Calculated properties

rev-vdW-DF2 run on reaction cyclo[CCHCHCHCH]* → CHCHCHCCH* on Si-terminated MnP-type RhSi(011) (axes b < a < c) (remark: this method missed its lab check) finished: barrier height from the adsorbed reactant to the transition state = 1.43 eV
r2SCAN+rVV10//rev-vdW-DF2 run on cyclo[CH2CH2CH2CH2CH2CH]* → cyclo[CH2CH2CH2CH2CHCH]* + H* on Cu(111) (remark: the same calculation in rev-vdW-DF2 missed its lab check) finished: barrier height from the adsorbed reactant to the transition state = 0.77 eV
RPBE//rev-vdW-DF2 run on surface dissociation step AlCl2* + * → AlCl* + Cl* on Al/Sc-terminated Al3Sc(111) finished: barrier height from the adsorbed reactant to the transition state = 0.17 eV
rev-vdW-DF2 run on reaction chain-C6* → 2 CCC* on Si-terminated IrSi(011) (axes b < a < c), chain-C6: a chain of bare carbon atoms (remark: this method missed its lab check) finished: barrier height from the adsorbed reactant to the transition state = 1.13 eV